DFT results

HSE06-D3(BJ)//r²SCAN+rVV10 with a ωB97M-V cluster correction gives the etch step (*Ge)2(*GeBr)GeBr + HF(g) → (*Ge)2(*GeBr)GeF + HBr(g) (HF replacing Br) on Ge(100)-(2×1), with one Br on each dimer atom (1.28 nm² cell) (remark: not checked against measurements) an initial-state adsorption energy Ead (negative for binding) of -0.21 eV, an E(separated products) − E(separated reactants) of 0.61 eV, an energy of the adsorbed products relative to the separated reactants of 0.37 eV and a desorption energy E_des of the volatile product of 0.24 eV.
RPBE//r²SCAN+rVV10 gives the reaction O-H* + TiCl4 → O-TiCl3* + HCl (first ligand exchange) on amorphous Al2O3 with 7.2 OH per nm² (1.11 nm² cell) (remark: not checked against measurements; one patch of a glass that a learned potential made) a pre-reaction adsorption energy, negative when bound of 0.39 eV.
HSE06-D3(BJ)//r²SCAN+rVV10 with a ωB97M-V cluster correction gives the reaction Ge-O-H* + SiCl4 → Ge-O-SiCl3* + HCl (next cycle's ligand exchange; following O-H* + GeCl4 → O-GeCl3* + HCl and then O-GeCl3* + H2O → O-GeCl2(OH)* + HCl and then O-GeCl2(OH)* + H2O → O-GeCl(OH)2* + HCl and then O-GeCl(OH)2* + H2O → O-Ge(OH)3* + HCl; the grafted Ge is bonded to one O of the surface) on low-cristobalite SiO2(101) carrying 4.9 single (Q³) SiOH groups per 100 Å² (1.63 nm² supercell) (remark: not checked against measurements) a reactant Ead (negative for exothermic adsorption) of -0.48 eV, an E(separated products) − E(separated reactants) of -0.54 eV, a ΔE (separated reactants → adsorbed products, before desorption) of -0.81 eV and a desorption energy of the gaseous byproduct of 0.27 eV.
r²SCAN+rVV10 gives the reaction O-InMe2* + N2O → O-InMe(OMe)* + N2 (oxidant's insertion; following O-H* + InMe3 → O-InMe2* + CH4; the grafted In is bonded to one O and one OH of the surface) on bixbyite-phase In2O3(111) with a hydroxyl coverage of 3.4 bridging OH per nm² (1.78 nm² supercell) (remark: not checked against measurements) a reactant Ead (negative for exothermic adsorption) of -0.42 eV, an E(separated products) − E(separated reactants) of -2.58 eV, a ΔE (separated reactants → adsorbed products, before desorption) of -2.74 eV and a desorption energy of the gaseous byproduct of 0.16 eV.
ωB97M-V//r²SCAN+rVV10 gives the ligand transfer F* + B(CH3)3 → CH3* + BF(CH3)2, which hands CH3 to a top Al atom (originally bonded to 5 F) on α-AlF3(11-20) surface (1.39 nm² surface cell) (remark: not checked against measurements) a binding energy of the reactant on the surface before reaction (negative if bound) of -0.69 eV, an E_rxn, isolated reactants to isolated products of 0.17 eV, a reaction energy before product desorption, relative to the separated reactants of -0.52 eV and a desorption energy of the product molecule of 0.70 eV.
rev-vdW-DF2//r²SCAN+rVV10 gives the etch step CCl4(g) → CCl3 (on 1 Si) + Cl (on 1 Si), where the CCl3 is held only through its Cl, with no bond from its C to the surface (CCl4 breaking its C-Cl bond) on bare (11-20) face of 4H-SiC (1.07 nm² surface cell) (remark: not checked against measurements) a binding energy of the reactant on the surface before reaction (negative if bound) of -0.84 eV.
ωB97M-V//r²SCAN+rVV10 gives the reaction In(CH3)3(g) → In(CH3)2* + CH3* (dissociative adsorption; In(CH3)2 goes to the P atom and CH3 to the In atom) at two bonded surface atoms (bare In and bare P) on clean InP(111)A-(2×2) surface (1.80 nm² surface cell) (remark: not checked against measurements) a pre-reaction adsorption energy, negative when bound of -1.01 eV and a reaction energy ΔE, separated reactants → product of -1.73 eV.
r²SCAN+rVV10 predicts that the ligand transfer F* + Hhfac → hfac* + HF, which hands hfac to a top Zr atom (originally bonded to 6 F) on amorphous ZrF4 (1.39 nm² surface cell) (remark: not checked against measurements; one site of one small amorphous model) has a binding energy of the reactant on the surface before reaction (negative if bound) of -1.27 eV, a reaction energy before product desorption, relative to the separated reactants of -0.73 eV and an E_rxn for the most stable form of the surface found, isolated reactants to isolated products of -0.29 eV.
r²SCAN+rVV10 predicts that the reaction O-H* + AlMe3 → O-AlMe2* + CH4 (first ligand exchange) on TiN(111) with a complete O layer at the next N layer's sites and H on 1/3 of the O (0.93 nm² surface cell) (remark: not checked against measurements) has a pre-reaction adsorption energy, negative when bound of -1.70 eV, an energy of reaction between isolated reactants and isolated products of -2.04 eV, an energy change from the separated reactants to the separated products, at the energetically preferred site found of -2.47 eV, a reaction energy ΔE, separated reactants → adsorbed products (before desorption) of -2.25 eV and a desorption energy E_des (gaseous product) of 0.21 eV.
r²SCAN+rVV10 predicts that the etch step *NH + HI(g) → I (on 1 Al) + *NH-H (HI splitting its H-I bond) on AlN(10-10) with each surface Al terminated by one F and each surface N by one H (0.93 nm² surface cell) (remark: not checked against measurements) has an initial-state adsorption energy Ead (negative for binding) of -0.42 eV and a ΔE (separated reactants → product) of 1.85 eV.
rev-vdW-DF2//r²SCAN+rVV10 gives the etch step (*N)SiCl3 + HF(g) → *NH + SiCl3F(g) (HF breaking the last Si-N back bond; once the site has reacted with 2 HCl) on β-Si3N4(0001) with Cl and NH coverages of 6.0 and 6.0 nm⁻² (1.50 nm² surface cell) (remark: not checked against measurements; includes the strain of a crowded layer) an initial-state adsorption energy Ead (negative for binding) of -0.24 eV, an E(separated products) − E(separated reactants) of -1.43 eV, an energy of the adsorbed products relative to the separated reactants of -1.91 eV and a desorption energy E_des of the volatile product of 0.48 eV.
ωB97M-V//r²SCAN+rVV10 predicts that the reaction PH2C(CH3)3(g) → PH2* + C(CH3)3* (dissociative adsorption) at neighbouring atoms of two dimers in one row (bare Si and bare Si) on otherwise H-terminated Si(001)-(2×1) (2.36 nm² surface cell) (remark: not checked against measurements) has a pre-reaction adsorption energy, negative when bound of -1.87 eV and a reaction energy ΔE, separated reactants → product of -3.23 eV.
RPBE//r²SCAN+rVV10 predicts that the reaction O-SnBr3* + H2O → O-SnBr2(OH)* + HBr (co-reactant's ligand exchange; following O-H* + SnBr4 → O-SnBr3* + HBr; the grafted Sn is bonded to one O and one OH of the surface) on OH-covered wurtzite ZnO(0001) with 5.6 bridging OH groups per nm² (1.08 nm² surface cell) (remark: not checked against measurements; the polar slab has an unscreened field; the reference surface relaxed to a lower form) has a pre-reaction adsorption energy, negative when bound of -0.68 eV.
rev-vdW-DF2//r²SCAN+rVV10 predicts that the reaction Zn(C2H5)2(g) → ZnC2H5* + C2H5* (dissociative adsorption; ZnC2H5 goes to the As atom and C2H5 to the Ga atom) at two top atoms that face each other across a trough (bare Ga and bare As) on unpassivated clean GaAs(110) surface (1.35 nm² surface cell) (remark: not checked against measurements) has a pre-reaction adsorption energy, negative when bound of -0.71 eV and a reaction energy ΔE, separated reactants → product of -0.83 eV.
rev-vdW-DF2//r²SCAN+rVV10 gives the etch step HBr(g) → Br (on 1 Hf) + H (on 1 O), with the surface's Hf-F and Hf-F formed, and O-Hf and Hf-F parted (HBr splitting its H-Br bond, starting over Hf and O) on fluorinated monoclinic HfO2(-111), with 18.3 F per nm² (1.31 nm² cell) (remark: not checked against measurements; the surface is metastable, as it has a lower form) a binding energy of the reactant on the surface before reaction (negative if bound) of -0.24 eV and a ΔE_rxn (separated reactants → product) of 0.79 eV.
HSE06-D3(BJ)//r²SCAN+rVV10 predicts that the reaction GaCl3(g) → GaCl2* + Cl* (dissociative adsorption; GaCl2 goes to the Sn atom and Cl to the Ge atom) at the two atoms of one dimer (bare Ge and bare Sn) on otherwise H-terminated Ge(001)-(2×1) (2.56 nm² surface cell) (remark: not checked against measurements) has a pre-reaction adsorption energy, negative when bound of -2.13 eV and an E_rxn at the most stable site found (product vs. separated reactants) of -2.16 eV.
r²SCAN+rVV10 predicts that the reaction GaCl3(g) → GaCl2* + Cl* (dissociative adsorption; GaCl2 goes to the Sb atom and Cl to the Al atom) at two bonded surface atoms (bare Al and bare Sb) on unpassivated clean AlSb(110) surface (1.61 nm² surface cell) (remark: not checked against measurements) has a pre-reaction adsorption energy, negative when bound of -2.52 eV.
HSE06-D3(BJ)//r²SCAN+rVV10 predicts that the reaction O-H* + ZrCl4 → O-ZrCl3* + HCl (first ligand exchange) on hydroxylated hexagonal La2O3(0001), with 10.0 OH per nm² (1.20 nm² cell) (remark: not checked against measurements; a more strongly bound state lies off this path; other bonds change too) has a pre-reaction adsorption energy, negative when bound of -4.04 eV.
rev-vdW-DF2//r²SCAN+rVV10 gives the etch step CF4(g) → CF3 (near the surface, with no covalent bond to it) + F (on 1 Ti) (CF4 breaking its C-F bond) on clean (100) surface of TiC (1.21 nm² surface cell) (remark: not checked against measurements) a binding energy of the reactant on the surface before reaction (negative if bound) of -0.18 eV, a ΔE_rxn (separated reactants → product) of 1.14 eV and an E_product − E_reactants for the same dissociation (reactants separated, product the lowest in energy found and possibly bonded otherwise than written) of 0.36 eV.
r²SCAN+rVV10 gives the etch step H(g) → H (on the site's own Si), with the surface's Si-Ge parted (the first reaction of H• near the Si-Ge back bond of (*Ge)(*GeCl)(*Si)SiCl) on Si0.5Ge0.5(100)-(2×1), with one Cl on each dimer atom (1.22 nm² cell) (remark: not checked against measurements; one random arrangement of the alloy) a binding energy of the reactant on the surface before reaction (negative if bound) of -0.07 eV and a ΔE_rxn (separated reactants → product) of -1.37 eV.
r²SCAN+rVV10 gives the etch step CF4(g) → CF3 (on 1 Ag) + F (on 3 Ag) (CF4 breaking its C-F bond) on bare Ag(111) surface (1.15 nm² surface cell) (remark: not checked against measurements) a binding energy of the reactant on the surface before reaction (negative if bound) of -0.21 eV and a ΔE_rxn (separated reactants → product) of 0.45 eV.
HSE06-D3(BJ)//r²SCAN+rVV10 gives the ligand transfer F* + TiBr4 → Br* + TiFBr3, which hands Br to a top Li atom (originally bonded to 5 F) on LiF(100) (1.18 nm² cell) (remark: not checked against measurements) a binding energy of the reactant on the surface before reaction (negative if bound) of -0.92 eV and an E_rxn, isolated reactants to isolated products of -0.02 eV.
RPBE//r²SCAN+rVV10 predicts that the reaction TiCl4 → TiCl3* + Cl* (dissociative adsorption) on Ir(111) clean surface (1.02 nm² surface cell) (remark: not checked against measurements) has a pre-reaction adsorption energy, negative when bound of -0.03 eV, a reaction energy ΔE, separated reactants → product of 0.17 eV and an E_rxn at the most stable site found (product vs. separated reactants) of 0.12 eV.
r²SCAN+rVV10 gives the reaction Al(CH3)3(g) → Al(CH3)2* + CH3* (dissociative adsorption; Al(CH3)2 goes to the N atom and CH3 to the In atom) at two bonded surface atoms (bare In and bare N) on unpassivated clean InN(11-20) surface (1.40 nm² surface cell) (remark: not checked against measurements) a pre-reaction adsorption energy, negative when bound of -2.81 eV and a reaction energy ΔE, separated reactants → product of -2.56 eV.